- tetragonal La1 Nb2 O8 Sc1 (space group I-4, #82): MACE-MPA-0 (machine-learned potential) volume per atom 13.0 Å³/atom